First-principles data

According to DFT-r2SCAN, Y₂SiS (space group I4₁/amd) (remark: doubtful) has an electron-phonon resistivity at 300 K of 32.9 μΩ-cm. At the rVV10 level, InSbS₃ (space group Cmc2₁) (lattice fixed to that of InSbSe₃) (remark: without LO-TO splitting) shows a highest optical phonon frequency at Γ of 260 cm-1. At the DFT-HSE06 level, CaIn₂PbIBr₅ (space group P1) shows a polycrystalline longitudinal elastic wave velocity vl of 2.340 km s⁻¹, an isotropic aggregate VS of 1.145 km s⁻¹ and an elastic-constant Debye temperature TD of 113.0 K. At the PET-MAD-S 1.6 (machine-learned potential) level, Cd4SSeTe2 (space group R3m) (+0.5% biaxial strain in the (0001) plane) shows a minimum optical phonon frequency ω_min at the Γ point (imaginary modes negative) of 23.10 cm-1. According to DFT-r2SCAN, Zn₄InGaO₇ (space group P6₃/mmc) ([11̄00] axis strained by +3%, remaining dimensions unchanged) has an average nearest-neighbour interatomic distance of 1.983 Å, a smallest first-neighbour distance of zinc of 1.972 Å and a first-shell Zn bond distance (max.) of 2.019 Å. At the PBEsol+SOC level, lithium selenogallate (space group P4̄m2) shows a conduction-band effective mass of 0.16 m_e. At the DD-PBE0 level, beta-beryllia shows a theoretical bandgap energy of 10.67 eV. In the lab, BeO (P63mc) shows a band gap of 10.59 eV (ground-state structure, not zinc-blende; at Γ). According to r2SCAN+SOC, ScCu₄Cd (space group F4̄3m) has an electronic density of states near the Fermi level (within about 0.2 eV) of 0.468 states/eV per atom.